First-principles data

Calculations on a silver-on-cadmium substitution (site 3 of 5) in Cd₅ZnS₅Te [#156] (1 in every 20 substituted) with BEEF-vdW (remark: doubtful: it includes the strain energy of another functional's geometry) yield a substitution energy E_sub of 1.46 eV.
With hybrid DFT (HSE06), we obtain for a barium-on-lanthanum substitution in LaCuHf₂N₄ [#63] (1 in every 6 substituted) (remark: doubtful: it includes the strain energy of another functional's geometry) a substitution energy E_sub of 3.42 eV.
Calculations on a carbon-on-boron substitution in β-WB (1 in every 14 substituted) with SOGGA yield a substitution energy E_sub of 2.76 eV.
Calculations on Bi substituting for S in BeCd3S4 [P-43m] (1 in 16) with DFT (r2SCAN) yield a substitution energy E_sub of 3.60 eV.
With HSE06+D3(BJ), we obtain for a selenium-on-sulfur substitution (site 1 of 4) in ZrTaMo₂S₈ [#187] (1 in every 32 substituted) (remark: doubtful: it includes the strain energy of another functional's geometry) a substitution energy E_sub of 0.57 eV.
With vdW-DF3-opt1, we obtain for an iodine-on-tellurium substitution (site 1 of 3) in Y₃GeTe₂ [#12] (1 in every 12 substituted) (remark: doubtful: it includes the strain energy of another functional's geometry) a substitution energy E_sub of 0.74 eV.
With PET-OMat-S (machine-learned potential), we obtain for a manganese-on-tantalum substitution in L12 TaIr₃ (1 in every 8 substituted) a substitution energy E_sub of 2.20 eV.
With DFT (r2SCAN), we obtain for Pd substituting for Ni in Ni2GaSi [P4/mmm] (1 in 16) a substitution energy E_sub of 0.32 eV.
With DFT (LDA), we obtain for S substituting for O (site 2 of 3) in BaSiO3 [P212121] (1 in 24) (remark: doubtful: it includes the strain energy of another functional's geometry) a substitution energy E_sub of 3.36 eV.
With DFT (r2SCAN), we obtain for an aluminum-on-nickel substitution (site 1 of 2) in Zr₂Ni₂P₃ [#2] (1 in every 8 substituted) a substitution energy E_sub of 0.84 eV.
With DFT (r2SCAN), we obtain for a lanthanum-on-calcium substitution in CaPd₂Sb [#62] (1 in every 8 substituted) a substitution energy E_sub of -0.59 eV.
Calculations on an oxygen-on-chlorine substitution in CdSnSCl₂ [#63] (1 in every 12 substituted) with hybrid DFT (HSE06) (remark: doubtful: it includes the strain energy of another functional's geometry) yield a substitution energy E_sub of 0.97 eV.
Calculations on a silicon-on-arsenic substitution in BaTiAs₂O₈ [#12] (1 in every 8 substituted) with MACE-MPA-0 (machine-learned potential) yield a substitution energy E_sub of -3.79 eV.
With SevenNet-0 (machine-learned potential), we obtain for Li substituting for Mg in Mg2PdBi [P4/mmm] (1 in 16) a substitution energy E_sub of 0.05 eV.
With DFT (LDA), we obtain for a silver-on-zinc substitution (site 1 of 4) in Hg₃Zn₄Te₇ [#8] (1 in every 12 substituted) (remark: doubtful: it includes the strain energy of another functional's geometry) a substitution energy E_sub of 0.97 eV.
With DFT-PBEsol, we obtain for In substituting for Sn (site 2 of 4) in Sn4SiGe5 [Cm] (1 in 12) a substitution energy E_sub of 0.22 eV.
With PET-OMat-S (machine-learned potential), we obtain for Ti substituting for Hf in MgHfBi [I4/mmm] (1 in 10) a substitution energy E_sub of 0.07 eV.
Calculations on a molybdenum-on-tungsten substitution (next to 1 C and 5 N) in NbW₃CN₃ [#8] (1 in every 9 substituted) with DFT-PBEsol yield a substitution energy E_sub of -0.38 eV.
Calculations on In substituting for Mg in Mg2Ni3As [P63/mmc] (1 in 12) with DFT (r2SCAN) yield a substitution energy E_sub of 0.45 eV.
With MS-B86bl, we obtain for a chlorine-on-selenium substitution in Sc₂SeS [#194] (1 in every 8 substituted) (remark: doubtful: it includes the strain energy of another functional's geometry) a substitution energy E_sub of 1.16 eV.
With r2SCAN+D3(BJ)-ATM+SOC, we obtain for Ag substituting for Pd (next to 8 Pd and 4 Ta) in TaPd7 [C2/m] (1 in 28) (remark: doubtful: it includes the strain energy of another functional's geometry) a substitution energy E_sub of 1.11 eV.
With DFT-PBEsol, we obtain for a gold-on-palladium substitution (site 2 of 3) in La₂Pd₄AgSi₃ [#115] (1 in every 16 substituted) a substitution energy E_sub of 0.57 eV.
Calculations on an yttrium-on-barium substitution in BaCu [#166] (1 in every 14 substituted) with hybrid DFT (HSE06) (remark: doubtful: the cell isn't fully relaxed) yield a substitution energy E_sub of 0.42 eV.
With DFT (r2SCAN), we obtain for a silver-on-gold substitution (next to 9 Au and 3 Cu) in Au₅Cu [#189] (1 in every 30 substituted) a substitution energy E_sub of -0.09 eV.
With hybrid DFT (HSE06), we obtain for a selenium-on-silicon substitution (site 3 of 5) in 15R-SiC [#160] (1 in every 35 substituted) a substitution energy E_sub of 6.74 eV.
Calculations on a copper-on-palladium substitution in Ca₅Pd₂Ge [#69] (1 in every 8 substituted) with DFT (r2SCAN) yield a substitution energy E_sub of 1.37 eV.
Calculations on Au substituting for Ta (site 1 of 2) in 6R-TaSe2 [R3m] (1 in 8) with rVV10 yield a substitution energy E_sub of 2.90 eV.
Calculations on an arsenic-on-nitrogen substitution (site 4 of 4) in Ga₃AlN₄ [#160] (1 in every 16 substituted) with DFT-PBEsol yield a substitution energy E_sub of 4.60 eV.
With DFT (r2SCAN), we obtain for a nickel-on-germanium substitution (6-fold site) in titanite-type CaGe₂O₅ [#15] (1 in every 8 substituted) a substitution energy E_sub of 3.61 eV.
Calculations on a bromine-on-selenium substitution (8-fold site) in Pd₃Se₂ [#63] (1 in every 12 substituted) with DFT (r2SCAN) yield a substitution energy E_sub of 0.36 eV.
With DFT-PBEsol, we obtain for a zirconium-on-calcium substitution (4-fold site) in Ca₅Pd₂ [#2] (1 in every 20 substituted) a substitution energy E_sub of 0.80 eV.
With DFT (LDA), we obtain for a silver-on-ruthenium substitution in CaRuRhC₂ [#119] (1 in every 5 substituted) (remark: doubtful: it includes the strain energy of another functional's geometry) a substitution energy E_sub of 2.35 eV.